Computed values

rearranged form of amorphous HfO2 with F, then modified (O replaced by 2 F: 0.8 per nm²), recoil ejection of HfF from the surface, kick along the outward normal to the group HfF as a whole, which has 2 Hf-O and 5 Hf-F bonds to the surface and whose Hf lies 1.77 Å below the highest atom, 1.19 nm² cell at 0 K by HSE06 on r²SCAN geometries (remark: not checked against measurements; a learned potential made the glass) => frozen-atom removal energy (to take neutral HfF far away with every atom frozen) 21.31 eV
lone Hf adatom at a square-microfaceted A step on Re(0001) by GGA-PBEsol (remark: the same calculation in r2SCAN+rVV10 missed its lab check on metal adatoms) => adsorption energy at the step's foot, from the free atom (negative if bound) -8.191 eV
germanium monovacancy near the interface of SiO2 with the (001) face of germanium, 7.7 Å into the Ge from interface 1, at a site bonded to 4 Ge by TASK (remark: one site in one model; not converged with the cell's size; the same calculation in HSE06 missed its lab check) => effective correlation energy U (charge 0) 0.28 eV, effective correlation energy U (charge -1) 0.24 eV, effective correlation energy U (charge -2) 0.48 eV, effective correlation energy U (charge -3) 0.35 eV
4H-silicon carbide, C_{i}–S_{C} complex, 4H polytype, charge +1, spin 1/2, on the hexagonal site of C, about C1 symmetry, nucleus: C with 4 Si at 1.86 to 1.89 Å, 2.69 Å from the atom with the most spin by r²SCAN on HSE06 geometries => net spin on the atom (in its Voronoi cell) 0.029 electrons
antimonselite (antimony selenide), point defect Cd_{Sb}, on the 4c site with 6 Se neighbours at a mean 2.95 Å by DD-RSH-CAM => distance from the Cd atom to its nearest neighbour, Se (charge +1) 2.68 Å, displacement of the Cd atom from the lattice site (charge +1) 0.80 Å, distance from the Cd atom to its nearest neighbour, Se (charge -1) 2.68 Å, displacement of the Cd atom from the lattice site (charge -1) 0.61 Å
a-InZnO (In:Zn = 1:1), O atom (neighbours Zn at 1.94 Å (which has 4 O), Zn at 2.04 Å (4 O), In at 2.17 Å (6 O), In at 2.45 Å (4 O); 3.85 Å from the defect) at an O vacancy (charge 0; the missing O was bonded to 1 In and 2 Zn; nearest metals Zn at 1.7 Å, In at 1.8 Å, Zn at 2.3 Å, Zn at 3.4 Å and Zn at 3.5 Å) by HSE06 on r²SCAN geometries (remark: such values missed their lab check; a learned potential made the glass; the structure isn't a minimum in HSE06) => quadrupole coupling C_Q of ¹⁷O -2.49 MHz, field-gradient asymmetry η 0.46
a-GaZnO (Ga:Zn = 5:1), Ga atom (neighbours O at 1.82, 1.83, 1.86 and 1.88 Å; nearest metal Ga at 2.82 Å; 1.96 Å from the defect) at an O vacancy (charge +2; the missing O was bonded to 3 Ga; nearest metals Ga at 2.0 Å, Ga at 2.1 Å, Ga at 2.7 Å, Ga at 2.7 Å and Zn at 3.2 Å) by LAK on r²SCAN geometries (remark: such values missed their lab check; a learned potential made the glass) => quadrupole coupling C_Q of ⁷¹Ga -20.5 MHz, field-gradient asymmetry η 0.77
Si0.5Ge0.5 grown pseudomorphically on Si(001), Ge atom (bonded to 2 Si at 2.38 to 2.39 Å and 2 Ge at 2.42 to 2.44 Å; 3.8 Å from the defect's centre; 2.1 Å into the Si0.5Ge0.5 from the interface) at a Ge vacancy (charge 0; 4.9 Å into the Si0.5Ge0.5 from the interface) in a stack by r²SCAN ΔSCF on HSE06 geometries (remark: atoms' shifts narrowly missed their lab check; one small model of the interface) => core-level Ge 2p binding-energy shift (relative to the same atom without the defect) -0.09 eV
gaseous P(vinyl), name: vinylphosphorus by binary-encounter-Bethe (BEB) theory on G0W0 levels//ωB97X-D3(BJ) (remark: not checked against measurements) => total electron-impact ionization cross section at 70 eV 9.06 Å², total electron-impact ionization cross section at 100 eV 8.56 Å², total electron-impact ionization cross section at 200 eV 6.50 Å², total electron-impact ionization cross section at 500 eV 3.69 Å², total electron-impact ionization cross section at 1000 eV 2.20 Å²
bilayer of GaSe-type GaInS2 (S-In-Ga-S from the bottom) on ZrS2 with its upper layer shifted 5/12 of the cell's long diagonal from AbC CaaC stacking, sites lettered from the bottom, anions in capitals, strained to a common lattice, AbC AbbA is at 1/3 by r²SCAN+rVV10 (remark: not checked against measurements) => energy relative to AbC AbbA stacking 9.23 meV per unit cell, interlayer spacing between the facing atomic planes 3.094 Å, electrostatic potential step (vacuum above minus below) 440.1 mV
F-covered Ta(110) (0.8 F atoms per nm² on the terrace), etch step *Ta + *F → TaF(g) (the Ta is an adatom, and takes F from the terrace), 1.23 nm² cell by RPBE//r²SCAN+rVV10 (remark: not checked against measurements; a higher saddle may lie on the way; its electronic state is in doubt) => overall barrier (largest rise from any state to a later one, desorption included) 5.23 eV
diamond cubic silicon (Fd-3m), Se_{Si}–Sb_{Si} complex, charge 0, spin 1/2, about C3v symmetry, nucleus: Si with 4 Si at 2.35 to 2.36 Å, 3.86 Å from the atom with the most spin, mean of 3 alike by r²SCAN on HSE06 geometries (remark: probably depends on the cell's size; the isotropic part lacks core polarization) => isotropic ²⁹Si hyperfine coupling a -13.9 MHz, axial ²⁹Si hyperfine coupling b (A∥ = a + 2b) -0.89 MHz
monoclinic ZrO2(-111) hydroxylated to 4.5 bridged OH groups/nm², Hf atom (bonded to 4 F, and to 2 O of the surface) of intact adsorbed HfF4, coverage 0.75 per nm² by r²SCAN ΔSCF on r²SCAN+rVV10 geometries (remark: not checked against measurements; a bond of the surface opens; less sure for a transition metal in a compound) => core-level Hf 4f7/2 binding-energy shift (relative to Hf bonded to 4 F in gaseous HfF4) -3.11 eV, initial-state part of the Hf 4f7/2 shift (relative to Hf bonded to 4 F in gaseous HfF4) -1.21 eV, final-state (screening) part of the Hf 4f7/2 shift (relative to Hf bonded to 4 F in gaseous HfF4) -1.90 eV
reaction 2 Ni(iPr-dad)2(g) + SiHCl3(g) + 13 H2(g) → Ni2Si(s) + 16 C2H4(g) + 3 HCl(g) + 8 NH3(g), iPr-dad: 1,4-diisopropyl-1,4-diazabutadiene by ωB97M(2) with measured sublimation enthalpies and rev-vdW-DF2's formation energy of the solid (remark: the same calculation in ωB97M-V missed its lab check) => reaction enthalpy at 298 K 5.88 eV
pristine Cu(111), O atom (bonded to C and Si; one of 2 alike) of intact adsorbed Si(OMe)4, coverage 1.14 per nm² by r²SCAN ΔSCF on r²SCAN+rVV10 geometries (remark: not checked against measurements) => initial-state part of the O 1s shift (relative to O bonded to C and Si in gaseous Si(OMe)4, after adding the adsorbate-free surface's work function) 1.50 eV
β-Si3N4(0001) surface terminated with 6.0 NH2 and 6.0 NH per nm², band of the antisymmetric C-H stretch of CH3 bonded to C (12 modes per cell) at the reacting site after the step N-H* + Mo(NtBu)2(NMe2)2 → N-Mo(NtBu)2(NMe2)* + HNMe2, 1.5 nm² cell by r²SCAN+rVV10 (remark: the product may have lower forms) => mean length of the stretching bonds 1.093 Å, Cartesian force constant between the bond's two atoms (along the bond) 29.7 eV/Å²
the aqueous cleavage of the Zr-O bond of Zr(OH)3-OZr(OH)3 (a cluster model of ZrO2) by H3PO4, 1 further explicit water, etchant at 1 mol/L, a path on which the metal first binds the new group by ωB97M-V/C-PCM//B3LYP-D4 (remark: this method missed its lab check; includes the metal's uptake of water; the metal may hold too few waters; forms with a further bridge, which can be much lower, were left out) => Gibbs energy of the fourth transition state relative to the separated reactants (Zr-O breaks, 25 °C) -53.4 kJ/mol, Gibbs energy of the product complex relative to the separated reactants (25 °C) -57.8 kJ/mol
clean GaN(10-10) with adsorbed B2H6, coverage 1.01 per nm², intact by r²SCAN+rVV10 (remark: at best metastable, as a reacted form is lower in r2SCAN+rVV10) => net Bader charge on the adsorbate 0.01 e, vacuum level shift on adsorption -0.47 eV
loss of one H atom from adsorbed NH3 to the Mo(321) surface, leaving NH2* and H*, at a (CH3)3CN precoverage of 3.0 per nm², 1.67 nm² cell by rev-vdW-DF2 (remark: the layer has a lower arrangement that the search missed; counts from the reactant's rearranged layer; the top may be too high, as its layer is in a higher form than the reactant's; the search may have missed a lower arrangement of the layer) => N-H distance in the transition state (breaking bond) 1.34 Å, magnitude of the transition state's imaginary frequency (rigid slab) 1293 cm-1, net Bader charge on the adsorbate in the transition state -0.32 e, zero-point correction to the forward barrier -0.20 eV
gaseous GeMeF3, name: trifluoro(methyl)germane by G0W0@ωB97X-D3(BJ)//ωB97X-D3(BJ) => binding energy of occupied level 1 (counted from the highest, with levels of like energy grouped) 13.5 eV, binding energy of occupied level 2 (counted from the highest, with levels of like energy grouped) 15.1 eV, binding energy of occupied level 3 (counted from the highest, with levels of like energy grouped) 15.6 eV, binding energy of occupied level 4 (counted from the highest, with levels of like energy grouped) 15.9 eV, binding energy of occupied level 5 (counted from the highest, with levels of like energy grouped) 16.5 eV, binding energy of occupied level 6 (counted from the highest, with levels of like energy grouped) 17.1 eV
cyclo[CCHCHCHCHCH] adsorbed on Si-terminated Mo5Si3(110) by r²SCAN+rVV10//rev-vdW-DF2 (remark: the same calculation in rev-vdW-DF2 missed its lab check) => formation energy (against CH4(g) and H2(g)) 6.98 eV
cubic iridium (Ir) (Fm-3m), surface step with line direction [1-12] on the (110) plane, unreconstructed, one layer high, from the vicinal (7 5 -1) surface with terraces 6.6 Å wide by LDA on rescaled PBEsol geometries (remark: the same calculation in r2SCAN+rVV10 missed its lab check) => step formation energy per period 273 meV, step formation energy per length 58.2 meV/Å
hexagonal molybdenum phosphide (MoP) (P-6m2), fluorine trapped by the phosphorus vacancy by r²SCAN (remark: not checked against measurements) => log10 of the vacancies per host atom needed to trap half of the F (100 °C) -39.2, log10 of the vacancies per host atom needed to trap half of the F (400 °C) -22.3, log10 of the vacancies per host atom needed to trap half of the F (800 °C) -14.4
lone Pt adatom at a square-microfaceted A step on Ti(0001) by transition-state theory on PBEsol (remark: the same calculation in r2SCAN+rVV10 missed its lab check on barriers; a lower route may have been missed; the program warned about an electronic state; the prefactor is assumed, and may be tenfold off) => rate per path of descending the step by exchange (25 °C) 79000 s⁻¹, rate per path of descending the step by exchange (100 °C) 2.4e+06 s⁻¹, rate per path of descending the step by exchange (250 °C) 1.2e+08 s⁻¹, rate per path of descending the step by exchange (400 °C) 1.1e+09 s⁻¹